r2SCAN gives monoclinic Mn$_3$FeNi$_6$ (Cm) an incompressibility of 171 GPa. optB86b-vdW gives hexagonal Tl$_2$S$_3$ (P6$_3$mc) a ΔH$_f$ of -0.07 eV atom⁻¹. r2SCAN gives a (01$\bar{1}$2)-oriented surface of rhombohedral Ti$_3$N (R$\bar{3}$c) a surface energy σ of 2.32 J/m^2. r²SCAN, harmonic gives LaScO3 (Imma) a r2SCAN wavenumber of the lowest Γ-point optical phonon (negative when imaginary) of 79 cm⁻¹, a largest vibrational wavenumber at the Brillouin-zone centre (r2SCAN, LO shift omitted) of 694 cm⁻¹, a lowest r2SCAN phonon frequency at zone-boundary points q = G/2 (negative if imaginary) of -86 cm⁻¹, a wavenumber of the largest imaginary mode at the r²SCAN level (written as negative, 0 if absent) of -86 cm⁻¹ and an ω$_{max}$ (r2SCAN) of 695 cm⁻¹.